Simulation summary

Si₂H₆* → SiH₃SiH₂* + H* on Si-terminated HfSi(210) (b < c < a) was studied in RPBE//rev-vdW-DF2 (remark: not checked against measurements), where its surface reaction energy ΔE, each adsorbate in its own cell equals -0.40 eV.